[r²SCAN+rVV10 with HSE06 band edges] 3R-molybdenum(IV) sulfide [R3m], Y_Mo defect, Δμ_i = 0 for all elements, relative to the elemental phases (remark: not checked against measurements): formation energy (E_F = E_g/2) = 0.35 eV, favored charge state for the Fermi level at the gap center = -1 e
[DFT-r2SCAN] HfO2 (polar orthorhombic, No. 29) doped with Nb on 6.25% of cation sites and N on 3.12% of anion sites, 0 GPa, Hf30Nb2O62N2 quasirandom supercell, single configuration, single domain, 1-axis on the long axis, 3-axis on the polarization vector as defined from cubic fluorite (remark: not checked against measurements): e33 = -1.30 C/m2, e31 = -2.26 C/m2, e32 = -1.70 C/m2, e15 = -0.40 C/m2, e24 = 0.72 C/m2
[PBEsol ΔSCF on r²SCAN+rVV10 geometries] bare Pnma-NiSi(010) (shortest cell edge along b), surface Si atom (bonded to 4 Ni and Si, and to N of the adsorbate; level with the adsorbate-free surface's top heavy atom) beside intact adsorbed NO, adsorbate coverage of 0.89 per nm² (remark: its lab check passed, but had no case like this; the thin slab distorts; the surface is metastable, as it has a lower form; at best metastable, as a reacted form is lower): Si 2p3/2 core-level binding energy relative to E_F (calibrated against one experimental peak) = 99.74 eV, Si 2p3/2 core-level shift with respect to the substrate line = -0.03 eV
[DFT-r2SCAN] amorphous InGaZnO_x (In/Ga/Zn molar ratio 1/1/4), Zn atom (bonded to 3 O and 1 H; to 4 O without the defect; 1.77 Å from the defect) at an O vacancy holding one H (charge +1; as H on metal; the missing O was bonded to 1 In, 1 Ga and 2 Zn; nearest metals Ga at 1.9 Å, Zn at 2.0 Å, In at 2.5 Å, Zn at 2.6 Å and Zn at 3.3 Å) (remark: such values missed their lab check; a learned potential made the glass): ⁶⁷Zn quadrupole coupling C_Q (eQV_zz/h) = 19.3 MHz, EFG asymmetry parameter η = 0.21
[ωB97M-V//r²SCAN+rVV10] H-covered Si(001)-2×1, reaction Si2H6(g) + H* → SiH3* + SiH4(g) (exchange with a surface group; the molecule's Si atom gives one of its own H atoms to the leaving group, and takes the surface's) at a surface Si atom, periodic surface cell, 2.36 nm² (remark: not checked against measurements): precursor-state adsorption energy before reaction (negative = bound) = -0.49 eV, reaction energy from separated reactants to separated products = -0.33 eV, reaction energy ΔE, separated reactants → adsorbed products (before desorption) = -0.53 eV, desorption energy of the gaseous product = 0.20 eV
[ωB97M-V//ωB97X-D3(BJ)] the gas-phase dissociative electron attachment e⁻ + Ge(OH)(OtBu) → Ge(OtBu) + OH⁻ (remark: not checked against measurements): thermodynamic energy threshold E_thr at 0 K = 2.80 eV
[BEEF-vdW on rescaled rev-vdW-DF2 geometries] N-doped stepped Rh(211) (one dopant atom on the Rh site 0.7 Å below the surface), optimized geometry has N off its nominal site (remark: the same calculation in rev-vdW-DF2 missed its lab check on pure metals; metastable, as a structure with a displaced host atom lies over 1 eV lower): E_form(N_Rh) with respect to NH3(g) − 3/2 H2(g) and solid Rh = 2.17 eV, E_seg (vs. equivalent site 4.5 Å deep, negative when this site is preferred) = -1.40 eV
[r²SCAN+rVV10] Gd,Ti-codoped polar orthorhombic (Pca2_1) ZrO2 with Gd on 12.5% and Ti on 6.25% of the cation sites and compensating vacancies on 3.12% of the O sites, zero pressure, single Zr26Gd4Ti2O62 SQS realization, uniform (no nucleation or domain walls) switching via Pbcm with through-plane O displacement past the cations (remark: the polar phase is strongly distorted): mean anion–cation relative displacement = 0.776 Å, average effective charge carried by an anion during switching = -1.99 e
[r²SCAN+rVV10] one Zn atom on suspended single-layer h-BN with a 21.8° tilt GB made of 5-7 rings, N-N bonded (remark: not checked against measurements): penetration barrier from above, relative to the landing site = 2.86 eV, energy barrier for penetration through the sheet from below, measured from the landing site = 2.82 eV
[r²SCAN+rVV10] bare Ru(0001) surface, inhibitor layer of butanoic acid (bound by nPrCOOH → C4H7O2* + ½ H2), simulation cell cross-section 1.57 nm² (remark: this method missed its lab check on layers' densities and losses): saturation coverage, until sites run out or further molecules gain over 1.3 eV less than the first = 6.3 molecules per nm²
[ωB97M(2) with measured sublimation enthalpies] the reaction Ir(acac)3(g) + 9 (CH3)2NNH2(g) → Ir(s) + 9 CH3NCH2(g) + 9 HCN(g) + 6 CO(g) + 39/2 H2(g), acac: acetylacetonate (remark: the same calculation in ωB97M-V missed its lab check): ΔH_r at 298 K = 17.94 eV
[transition-state theory on rev-vdW-DF2//r²SCAN+rVV10] bare Cu(111) surface, reaction HfI4 → HfI3* + I* at a full inhibitor layer of ethanol (bound by EtOH → C2H5O* + ½ H2; 4.7 per nm²), 1.48 nm² surface unit cell, gas-phase pressure of 10 Pa (remark: not checked against measurements; from a constrained structure, not a true saddle; includes a rearrangement of the surface; the inhibitors move aside, over an unknown barrier; with estimated vibrations): log10 of the reactive uptake coefficient at 250 °C = 0.0
[HSE06 + Boltzmann transport with a constant mean free path] LuHCl [R-3m], structure optimized with r2SCAN (remark: the same calculation in r2SCAN missed its lab check; without dispersion, so weakly bound layers or chains may lie too far apart; so anisotropic that a polycrystal's value can lie far from the mean): Hall carrier density at 295 K from the absolute value of the average Hall coefficient = 0.0814 ×10²² cm⁻³, Hall mobility at 295 K divided by the mean free path in nm = 8.32 cm²/(V s)
[RPA@PBEsol//r²SCAN+rVV10] (111) surface of cubic bixbyite In2O3, initially clean, after substitution of 2 Cl for each of 1.7 O atoms per nm², reaction O(surface) + 2 HCl(g) → 2 Cl(surface) + H2O(g), 1.78 nm^2 surface supercell (remark: not checked against measurements): mean energy change of the reaction on going from zero to this coverage = -2.77 eV
[B2GP-PLYP-D3(BJ)//ωB97X-D3(BJ)] gaseous Re(OH)2, name: dihydroxorhenium (remark: not checked against measurements; includes a large, rough spin-orbit shift; a ground state's spin is unsure): vertical ionisation energy (VIE) = 8.28 eV, EA_adiab = 0.89 eV
[B2GP-PLYP-D3(BJ)//ωB97X-D3(BJ)] gas-phase dissociative electron attachment e⁻ + CH2C≡CH → CHCCH⁻ + H, parent molecule: propargyl radical (remark: not checked against measurements): thermodynamic energy threshold E_thr at 0 K = 3.02 eV
[PBE0-D3(BJ)//ωB97X-D3(BJ)] gaseous GaH2(NMe2), name: (dimethylamido)dihydridogallium (remark: not checked against measurements): adiabatic ionization potential = 7.76 eV
[r²SCAN ΔSCF on r²SCAN+rVV10 geometries] pristine am-InGaZnO4 surface, surface Ga atom (bonded to 4 O, and to N of the adsorbate; 2.0 Å below the adsorbate-free surface's top heavy atom) beside intact adsorbed In(NMe2)3, adsorbate coverage of 0.86 per nm² (remark: its lab check passed, but had no case like this; one small patch, and a learned potential made the glass): Ga 2p3/2 core-level shift with respect to the substrate line = 0.15 eV, Ga 2p3/2 BE shift from the substrate line (initial-state part only) = 0.04 eV, final-state contribution to the Ga 2p3/2 core-level shift relative to the substrate peak = 0.11 eV
[B2GP-PLYP-D3(BJ)//ωB97X-D3(BJ)] ionizing electron–MnO(OH) collision producing MnO + OH⁺ + 2e in the gas phase (remark: not checked against measurements): thermodynamic energy threshold E_thr at 0 K = 16.80 eV
[DFT-PBEsol] molybdenum [Im-3m], randomly placed Al atoms on Mo sites, c = 12.0/100 per lattice site: g(E_F), electronic density of states per atom at the Fermi level = 0.59 states/(eV atom)
[DFT (LDA)] Ruddlesden-Popper phase Sr3Ti2O7 with 1 Zr substituted for Ti in a cell of 2 formula units, stress-free, space group C2, the ideal Ruddlesden-Popper cell's axes a ≤ b (remark: the same calculation in r2SCAN+rVV10 missed its lab check; the cell is polar, so this may be a frozen ferroelectric's response; its symmetry isn't settled): soft-mode frequency along the a axis = 76 cm^-1, soft-mode frequency ω_s in the b direction = 80 cm^-1, soft-mode frequency ω_s in the c direction = 203 cm^-1, ratio of the soft-mode dielectric strength to the ionic permittivity along a = 0.14, relative weight of the soft mode in the phonon part of the permittivity (E ∥ b) = 0.27, soft-mode dielectric strength normalised to the sum over all polar phonons (E ∥ c) = 0.13
[DFT-HSE06] wurtzite AlN [P63mc], Cl on N's site, charge -1, spin 1/2, about Cs symmetry, nucleus: Al with 3 N at 1.88 to 1.97 Å and 1 Cl at 2.36 Å, 2.94 Å from the atom with the most spin, mean of 2 alike (remark: the isotropic part lacks core polarization): principal ²⁷Al hyperfine coupling of smallest magnitude = 198 MHz, aluminum-27 A-tensor principal value ranked second by magnitude = 205 MHz, principal ²⁷Al hyperfine coupling of largest magnitude = 252 MHz
[ωB97M-V/SMD//B3LYP-D4] Si nitride Si-N scission by NH3 (Si(OH)3-N(SiH3)2 cluster, aqueous phase), 3 additional explicit water molecules, 1 M etchant, associative mechanism (remark: this method missed its lab check; ωB97M-V's Si-N barriers are far below those from measured etch rates): gas-phase electronic component of the free-energy barrier at 25 °C = 15.3 kJ/mol, solvation contribution to the Gibbs free energy of activation (implicit solvent, 25 °C) = 26.9 kJ/mol, ΔZPE‡ at 25 °C = 12.0 kJ/mol, thermal enthalpy part of the Gibbs energy barrier at 25 °C = -3.6 kJ/mol, −TΔS contribution to ΔG‡ at 25 °C = 61.4 kJ/mol
[DFT-HSE06] ordinary oxygen site in the vicinity of the interface of amorphous SiO2 on amorphous InGaZnO4, model #2, 0.5 Å into the amorphous SiO2 from interface 2, total charge +1, reaction: O-H → H on another O, sought towards the channel's middle (remark: one path at one site in one model; the start is hardly a minimum; not checked against measurements): E_a,fwd = 0.00 eV, reaction energy, ΔE = -0.11 eV